Simulation summary

Al3B5N5As3 (P3m1) / r²SCAN+rVV10 / density: 3.974 g/cm³ / mean distance to the nearest neighbour: 1.892 Å / lattice constant a: 2.801 Å / lattice constant c: 26.43 Å
cerium titanium boride CeTi2B2 (I4/mmm) / hybrid DFT (HSE06) / density of states within about 0.2 eV of the Fermi level: 0.827 states/eV per atom